{"compound": "La2Rh3Ir2B4", "space_group": "Fmmm, orthorhombic", "method": "r2SCAN", "Re(ε) at 633 nm": 4.4, "imaginary permittivity ε″ at 633 nm": 19}